With LAK ΔSCF on r2SCAN geometries, we obtain for an In atom (neighbours O at 2.18, 2.22, 2.22, 2.25 and 2.44 Å; H at 1.79 Å; nearest metal Zn at 3.00 Å; 1.79 Å from the defect) at an O vacancy holding one H (charge -1; as H on metal; the missing O was bonded to 3 In; nearest metals In at 2.1 Å, In at 2.6 Å, In at 2.6 Å, Ga at 2.6 Å and Ga at 3.1 Å) in amorphous In-Ga-Zn oxide (In:Ga:Zn = 2:1:3) (remark: not checked against measurements; a learned potential made the glass; the structure isn't a minimum in HSE06; it may ionize in a larger cell; metals trap two of the electrons, and in HSE06 such forms are almost never as stable as charge +1; without the cell's charged background, about 0.2 eV higher per unit of positive charge) a XPS chemical shift ΔEb of the In 3d level relative to its mean in the defect-free film of 0.12 eV.
With DFT (LDA), we obtain for antipolar Pbca-HfO₂ with 6.25% of the host cations replaced by lanthanum and 1.56% of the oxygen sites left vacant to compensate (epitaxially strained to the (111) plane of the polar phase at +2% biaxial strain, in its own lowest-energy orientation, single Hf₃₀La₂O₆₃ SQS) (remark: not checked against measurements) an energy relative to the polar orthorhombic Pca2_1 film of -13.4 meV per formula unit.
Calculations on a C atom (bonded to 3 H and Al, and to Al of the surface) of intact adsorbed AlMe2Cl on AlN(0001) surface with three F atoms per four surface Al atoms (surface coverage 1.00 nm⁻²) with r2SCAN ΔSCF on r2SCAN+rVV10 geometries (remark: its lab check passed, but had no case like this; the slab has an unscreened polarization field; the slab's own field lowers the top's lines by roughly 0.55 eV against the substrate's; at best metastable, as a reacted form is lower; a bond of the surface opens) yield a binding energy Eb of the carbon 1s level with respect to the vacuum level of the surface without adsorbates (calibrated to one measured line) of 290.25 eV.
With hybrid DFT (HSE06), we obtain for Sn on Hf's site next to interstitial Li in monoclinic HfO2 (space group P21/c) (charge 0, spin 1/2, about C1 symmetry, nucleus: O with 1 Li at 2.07 Å, 3 Hf at 2.17 to 2.20 Å and 1 Sn at 2.45 Å, 2.45 Å from the atom with the most spin) (remark: this charge is never the stable one) a p-orbital spin population in the atom's PAW sphere of 0.055 electrons.
Calculations on a Sc-for-Al substitution in PtAl₂ (space group Fm3̄m, cubic) with RPBE on r2SCAN geometries (remark: not checked against measurements) yield a solution energy of Sc relative to bulk Sc and bulk Al of -0.03 eV.
With PBEsol on HSE06 geometries, we obtain for a Be-vacancy complex in cubic diamond (C) (spin-1/2 center with charge -1, near-Cs symmetry) a N↑ − N↓ summed over all Be atoms of 0.01 electrons and a N↑ − N↓ summed over all C atoms of 0.99 electrons.
Calculations on the reaction CH₂CCH(CH₂)O* + O* → CH₂CH(O)CCH* + OH* on the Ir(100) surface with rev-vdW-DF2 (remark: this method missed its lab check) yield a transition-state energy relative to the separately adsorbed reactants of 0.82 eV.
Calculations on CaO (space group Fm-3m) (in tension along [111], other stresses relaxed) with DFT (r2SCAN) (remark: past the first instability in r2SCAN) yield a true tensile stress at 35% strain of 53.9 GPa, a true tensile stress at 37.5% strain of 54.8 GPa, a true tensile stress at 40% strain of 55.4 GPa, a true tensile stress at 42.5% strain of 55.7 GPa, a true tensile stress at 45% strain of 55.5 GPa and a true tensile stress at 47.5% strain of 55.2 GPa.
With RPBE//rev-vdW-DF2, we obtain for the elementary step RuCl₂(CO)₃* → RuCl₂(CO)₂* + CO* on Ru/Si-terminated RuSi(110) in the CsCl structure, precovered with 14.4 Si nm⁻² (cell cross-section 0.97 nm^2) (remark: the barrier may be too high, as the path starts above the reactants' lowest state; only an estimate, as no saddle converged) an energy of the activated complex relative to the reactant in the gas phase of 0.22 eV and a ΔETS relative to the clean surface (gas-phase reference for both) of 1.04 eV.
With DFT (r2SCAN), we obtain for an O atom (bonded to 2 Ga and 1 Zn; 2.56 Å from the defect) at an O vacancy (charge 0; the missing O was bonded to 1 Ga and 3 Zn; nearest metals Ga at 1.6 Å, Zn at 1.7 Å, Zn at 2.6 Å, Zn at 2.8 Å and Ga at 3.2 Å) in amorphous Ga-Zn oxide (Ga:Zn = 1:5) (remark: such values missed their lab check; a learned potential made the glass) a ¹⁷O quadrupole coupling C_Q (eQV_zz/h) of 4.51 MHz and a quadrupolar asymmetry of 0.72.
With RPBE, we obtain for S diffusion along the coincidence interface of Mo(001) with TiN(001) (matched at 8:9 surface cells, rotated by 45°, TiN strained by -0.7% and -0.7%) (remark: the same calculation in r2SCAN missed its lab check; an idealized interface) an energy change on segregation from the lowest-energy site in bulk Mo (negative if energetically favourable) of -2.46 eV.
With one-shot HSE06 on r2SCAN+rVV10 orbitals and geometries, we obtain for a free-standing (001) film of 2 cation layers cut from polar orthorhombic (Pca21) ZrO2 (polar axis c, with 2 H2O taken up on each face per 27 Å² cell) (remark: not checked against measurements; it may have no barrier to the lower form; sensitive to the arrangement of H; only metastable; the k-mesh can miss a band edge) an ionisation energy EI on the P+ side of 6.36 eV, an IP on the negative side of the polarization of 6.62 eV, an electron affinity of the positive polar surface of 0.66 eV, an Eea (negatively polarised face) of 0.92 eV and a calculated band gap (counting any surface states) of 5.70 eV.
With LC-ωPBE-D3(BJ)/SMD//B3LYP-D4, we obtain for HF₂⁻ attack on a Si(OSiH₃)F₂-OSiH₃ cluster representing SiO₂ with Si–O bond rupture in aqueous medium (1 M etchant, 6 more waters treated explicitly, associative channel, distinct from the lowest-lying path found) (remark: this method missed its lab check) a Gibbs free energy barrier at 25 °C (largest rise from the reactants or any preceding minimum) of 39.8 kJ/mol.
Calculations on the gas-phase dissociative electron attachment e⁻ + Nb(O)Et3 → NbEt3⁻ (rearranged) + O with B2GP-PLYP-D3(BJ)//ωB97X-D3(BJ) (remark: not checked against measurements) yield a thermochemical threshold Eth(0 K) of 7.66 eV.
With r2SCAN+rVV10 on rescaled PBEsol geometries, we obtain for the (557) facet of Co (space group Fm3̄m, cubic) (vicinal to (111), no surface reconstruction) (remark: not checked against measurements) a WF of 4.93 eV. When Co (fcc, Fm-3m) is measured, the work function is 5 eV.
Calculations on interstitial Al in corundum (Al₂O₃) (spin magnetic moments of 0 and 1 μB in charge states -1 and -2, respectively, metastable in charge state -1) with DD-r2SCAN (remark: a lower electronic state was found; such values missed their lab check) yield a Franck–Condon relaxation energy in charge state -1 after a vertical transition from charge state -2 of 2.06 eV, a Huang–Rhys factor for lattice relaxation after the charge-state change -2 → -1, evaluated in charge state -1 of 43, an energy of the effective phonon mode at charge -1, 1D configuration coordinate for the -1/-2 transition of 42 meV, an energy of the effective phonon mode at charge -2, 1D configuration coordinate for the -1/-2 transition of 52 meV and a luminescence band width at 0 K for capture of a hole by the defect with charge -2 of 0.64 eV.